Computed values

According to HSEsol, Mg5Se4S [Immm] has a net magnetic moment μ of 0.00 μB per atom.

At the hybrid DFT (HSE06) level, tetragonal CuMg30AlO32 [P4/mmm] shows a net magnetic moment μ of 0.00 μB per atom.